ErPO4 (space group I41/amd), Hf on Er's site by r²SCAN with HSE06 band edges -> emission linewidth at 300 K for hole capture by the 0 charge state 0.70 eV